{"compound": "Np4S3O", "space_group": "Pm-3m", "method": "SevenNet-l3i5 (machine-learned potential)", "remark": "doubtful: the cell and its end members may not have kept one structure", "formation energy referenced to the Fm-3m phases of NpS and NpO [meV atom⁻¹]": 164.7}